amorphous SiO₂ surface with 4.1 fluorine atoms per square nanometer, etch step (*O)2SiF2 + FNO(g) → (*O)SiF3 + *ONO (FNO breaking the Si-O back bond), Si site with initial bond lengths Si-F 1.56, 1.58 Å and Si-O 1.60, 1.61 Å, breaking the 1.61 Å bond, 1.45 nm² cell by r²SCAN+rVV10 (remark: one edge is a state of the slab's back; one patch of a glass that a learned potential made; one site of one small amorphous model; the surface is metastable, as it has a lower form) -> highest occupied level of the slab (before the step, relative to vacuum) -8.84 eV, lowest unoccupied level of the slab (before the step, relative to vacuum) -2.35 eV
chlorine-passivated Si(100)-2×1 surface with one chlorine atom on each dimer atom, etch step (*O)2(*SiCl)SiCl + HCl(g) → (*O)(*SiCl)SiCl2 + *OH (HCl breaking the Si-O back bond; O inserted in two of its back bonds), periodic slab with a lateral area of 1.18 nm² by r²SCAN+rVV10 (remark: its k-points omit Γ, so the gap may be too wide) -> highest occupied level of the slab (before the step, relative to vacuum) -6.20 eV, lowest unoccupied level of the slab (before the step, relative to vacuum) -4.61 eV